Crystal, System, Theory, Remark, "Infrared intensity (per cell, field normal to the surface) [km/mol]"
α-cristobalite SiO2(101) with 4.9 NH2 per nm², "band of the N-H stretch of weakly hydrogen-bonded NH2 bonded to Hf and Si (one mode per cell) at the reacting site after the step N-H* + HfCl4 → N-HfCl3* + HCl, 1.6 nm² cell", HSE06-D3(BJ), not checked against measurements; one of several forms of this termination; the product may have lower forms, 0.0